DFT results

1. S diffusion along the (11-24)[1-100] symmetric tilt grain boundary in hcp Ru: PBEsol (remark: the same calculation in r2SCAN missed its lab check) migration energy of the S–vacancy pair on Ru sites along [1-100] 2.39 eV, S interstitial/interstitialcy migration energy, [1-100] direction 2.18 eV, S interstitial/interstitialcy migration energy, [22-4-3] direction 2.16 eV